Simulation summary

Crystal, Symmetry, Functional, Remark, Total magnetic moment per atom [μB per atom], expt.
yttrium borate, "R-3c, No. 167", hybrid DFT (HSE06), -, 0.0, -
Föppl-structure lithium peroxide, -, r2SCANh, -, 0.0, -
In2TeS4, "I4/m, No. 87", r2SCAN+rVV10, -, 0.0, -
Ba7Mo4O19, C2/m, r2SCANh, -, 0.0, -
Ti2VPd, "Fm-3m, No. 225", DFT (r2SCAN), -, 0.3, -
ErNi2Ge2, "I4/mmm, No. 139", DFT (r2SCAN), 4f moments left out, 0.0, -
Ca2Hf3O8, "C2/m, No. 12", DFT (r2SCAN), -, 0.0, -
Sn(PO4)F, "Pnma, No. 62", DFT (r2SCAN), -, 0.0, -
ZrSe5, "Cmcm, No. 63", rev-vdW-DF2, -, 0.0, -
vanadium pentoxide, "Pmmn, No. 59", hybrid DFT (HSE06), -, 0.0, -
dibarium nitride, "R-3m, No. 166", optB86b-vdW, -, 0.0, -
Co3Ni5, "Cmmm, No. 65", DFT (r2SCAN), -, 1.2, -
NdMoO4, C2/c, hybrid DFT (HSE06), 4f moments left out, 0.0, -
HgBiAs, "Cm, No. 8", r2SCAN+rVV10, -, 0.0, -
Na2PdP, "Cmcm, No. 63", DFT (PBEsol), -, 0.0, -
SmMnSi, "P4/nmm, No. 129", DFT (r2SCAN), 4f moments left out, 0.0, -
NdPtGa3, I-4m2, DFT (r2SCAN), 4f moments left out, 0.0, -
NiRu3Ga4, "Pmmm, No. 47", r2SCAN+rVV10, -, 0.0, -
PtZnGe, "Pnma, No. 62", DFT (r2SCAN), -, 0.0, -
Y2NiGe6, Amm2, DFT (r2SCAN), -, 0.0, -
NaSb3O4Cl2, "Amm2, No. 38", r2SCAN+rVV10, -, 0.0, -
Cs3MoF6, "Fm-3m, No. 225", r2SCAN+U, the magnetic order is undecided, 0.3, -
Mg3Pd4Bi, R-3m, DFT (PBEsol), -, 0.0, -
Na8BeAl4Si7O24Cl2, P-4, DFT (r2SCAN), -, 0.0, -
BaMg2O3, Cmc21, hybrid DFT (HSE06), -, 0.0, -
Fe2GeSi, "P4/mmm, No. 123", DFT (r2SCAN), -, 0.0, "FeSi0.5Ge0.5 (alloy, cubic FeSi type, P213): saturation moment per atom = 0.1 μB (polycrystal, 5 K, spontaneous moment, SQUID magnetometry)"
Sr3Ir, "Cmcm, No. 63", DFT (r2SCAN), -, 0.0, -
AgCdAlTe3, "Cm, No. 8", r2SCANh, -, 0.0, -
Ruddlesden-Popper Ba2PbO4, I4/mmm, r2SCAN0, -, 0.0, -
UNi4Al, F-43m, DFT (LDA), -, 0.0, -
Sc3AsSe2, P-3m1, DFT (r2SCAN), -, 0.0, -
LiZr3Te6, "P-31m, No. 162", r2SCAN+rVV10, -, 0.0, -